Computed values

Task: estimate the HSE06@PBE result for the (010) surface plane of GeSnO4 [Cmmm] (13.3 Å thick layer).
Answer: ionization potential (IP) 8.82 eV

Task: estimate the optB88-vdW result for the (0001) surface plane of corundum-type dirhodium trioxide (9.2 Å thick layer).
Answer: ionization potential (IP) 5.19 eV